Calculated properties

We ran r2SCAN on Ta3NbTi2C6 [C2, No. 5] (P = 5 GPa) and found that its N(E) within ~0.4 eV of EF is 0.291 states/eV per atom.
When PbSiGe2 [P-4m2, No. 115] (P222 ordering) is calculated with PBE (remark: doubtful), the N(E) within ~0.4 eV of EF is 0.138 states/eV per atom.
When NaTa2O5 [Pmmn] (on the lattice of NaV2O5) is calculated with r2SCAN, the N(E) within ~0.4 eV of EF is 0.197 states/eV per atom.
When Co6FeNi7 [P4/mmm] is calculated with PBEsol, the N(E) within ~0.4 eV of EF is 1.486 states/eV per atom, the spin polarisation of the electronic states near the Fermi level is -75.52 % and the largest atomic spin magnetic moment is 2.788 Bohr magnetons.
When TiTaNb2Co8 [R3m, No. 160] (biaxial ε∥ = +3%, (0001) plane) is calculated with TPSS, the N(E) within ~0.4 eV of EF is 1.529 states/eV per atom.
We ran r2SCAN on Mn3SnAs [R-3m, No. 166] (remark: not the ground state) and found that its N(E) within ~0.4 eV of EF is 0.684 states/eV per atom and its largest atomic spin magnetic moment is 3.226 Bohr magnetons.
We ran PBEsol on Zr4Al3C6 [P63/mmc, No. 194] (-3% strain applied along the [0001] axis) and found that its N(E) within ~0.4 eV of EF is 0.095 states/eV per atom, its energy relative to the unstrained structure is 12.30 meV per atom and its tension-positive uniaxial stress is -10.72 GPa.
When Cd6Hg2S3Se5 [R3m, No. 160] is calculated with PBEsol (remark: doubtful), the N(E) within ~0.4 eV of EF is 0.229 states/eV per atom.
When Cr2AgTe4 [Fd-3m] (-0.5% biaxial strain in the (001) plane) is calculated with vdW-DF-cx, the N(E) within ~0.4 eV of EF is 0.322 states/eV per atom, the spin polarisation of the electronic states near the Fermi level is 37.80 % and the largest atomic spin magnetic moment is 2.904 Bohr magnetons.
We ran PBEsol on niobium dioxide [Pbcn, No. 60] and found that its N(E) within ~0.4 eV of EF is 0.545 states/eV per atom.
When WCoSi [Amm2, No. 38] (+1.6% axial strain along [010] at fixed cross-section) is calculated with PBEsol, the N(E) within ~0.4 eV of EF is 0.618 states/eV per atom.
We ran PBEsol on HfZr2TaN4 [P3m1] (-1% biaxial strain in the (0001) plane) and found that its N(E) within ~0.4 eV of EF is 0.322 states/eV per atom.
When AlB7N7P [Imm2, No. 44] is calculated with LDA (remark: doubtful), the N(E) within ~0.4 eV of EF is 0.051 states/eV per atom.
When TaNbN2 [Pm, No. 6] (+1% strain applied along the [100] axis) is calculated with PBEsol, the N(E) within ~0.4 eV of EF is 0.133 states/eV per atom, the energy relative to the unstrained structure is 1.452 meV per atom and the tension-positive uniaxial stress is 4.289 GPa.
When KMoO4 [I41/a, No. 88] is calculated with r2SCAN (remark: doubtful), the N(E) within ~0.4 eV of EF is 0.803 states/eV per atom.
When Hf3W3Si2C4 [P3m1, No. 156] (lattice parameters set to Hf3W3Al2C4 values) is calculated with PBEsol, the N(E) within ~0.4 eV of EF is 0.459 states/eV per atom.